DFT results

Ta2PtSe7 (C2/m), holes
functional: r²SCAN + SOC
remark: The undoped crystal's own electrons and holes change the coefficient by 10 μV/K or more up to 10²⁰ per cm³ at 300 K, up to 10²¹ at 600 K and up to 10²¹ at 900 K, and the second set's often at heavier doping and lower temperature too. Those values, of which some even have their sign reversed, hang on the overlap, and on giving electrons and holes the same relaxation time. r2SCAN can close a real gap
Seebeck coefficient S at T = 900 K and doping concentration 1e+20 cm⁻³: -6 μV K⁻¹

half-Heusler VCoSn, p-type carriers
functional: HSE06 + SOC
Seebeck coefficient S at T = 900 K and doping concentration 1e+18 cm⁻³: 699 μV K⁻¹
Seebeck coefficient S at T = 900 K and doping concentration 1e+19 cm⁻³: 701 μV K⁻¹
Seebeck coefficient S at T = 900 K and doping concentration 1e+20 cm⁻³: 506 μV K⁻¹
Seebeck coefficient S at T = 900 K and doping concentration 1e+21 cm⁻³: 310 μV K⁻¹

quartz-type BAsO4 (P3121), electrons
functional: r²SCAN + SOC
Seebeck coefficient S at T = 900 K and doping concentration 1e+21 cm⁻³: -52 μV K⁻¹

Si1 Sr1 Zn1 (P63/mmc, hexagonal), p-type carriers
functional: r²SCAN + SOC
remark: The undoped crystal's own electrons and holes change the coefficient by 10 μV/K or more up to 10²⁰ per cm³ at 300 K, up to 10²⁰ at 600 K and up to 10²¹ at 900 K, and the second set's often at heavier doping and lower temperature too. Those values, of which some even have their sign reversed, hang on the overlap, and on giving electrons and holes the same relaxation time. r2SCAN can close a real gap. HSE06 gives these bands no gap
Seebeck coefficient S at T = 900 K and doping concentration 1e+18 cm⁻³: -7 μV K⁻¹
Seebeck coefficient S at T = 900 K and doping concentration 1e+19 cm⁻³: -7 μV K⁻¹
Seebeck coefficient S at T = 900 K and doping concentration 1e+20 cm⁻³: -3 μV K⁻¹

ZnS (P3m1), electrons
functional: HSE06 + SOC
Seebeck coefficient S at T = 900 K and doping concentration 1e+18 cm⁻³: -431 μV K⁻¹
Seebeck coefficient S at T = 900 K and doping concentration 1e+19 cm⁻³: -238 μV K⁻¹
Seebeck coefficient S at T = 900 K and doping concentration 1e+20 cm⁻³: -88 μV K⁻¹

As1 Ba2 Ga1 Sn1 (P21/m, monoclinic), n-type carriers
functional: HSE06 + SOC
Seebeck coefficient S at T = 900 K and doping concentration 1e+19 cm⁻³: 0 μV K⁻¹

Ba4 N4 V1 (P-1, triclinic), p-type carriers
functional: HSE06 + SOC
Seebeck coefficient S at T = 900 K and doping concentration 1e+18 cm⁻³: 1 μV K⁻¹

In3 La1 Te6 Y2 (C2/m, monoclinic), n-type carriers
functional: r²SCAN + SOC
remark: The undoped crystal's own electrons and holes change the coefficient by 10 μV/K or more up to 10¹⁸ per cm³ at 300 K, up to 10²⁰ at 600 K and up to 10²⁰ at 900 K, and the second set's often at heavier doping and lower temperature too. Those values, of which some even have their sign reversed, hang on the gap, and on giving electrons and holes the same relaxation time. r2SCAN usually makes a gap too narrow. HSE06 gives these bands a gap of 0.28 eV
Seebeck coefficient S at T = 900 K and doping concentration 1e+19 cm⁻³: 5 μV K⁻¹